Calculated properties

* gaseous CpH⁺, doublet, cation of: cyclopentadiene: ωB97X-D3(BJ) minimum Hirshfeld group charge q(CH) 0.16 e, most positive Hirshfeld charge on a single CH group 0.23 e, Hirshfeld group charge of CH2 0.20 e, minimum Hirshfeld spin population of an individual CH moiety 0.1, highest Hirshfeld spin population on one CH group 0.38, Hirshfeld Nα − Nβ for the CH2 group 0.05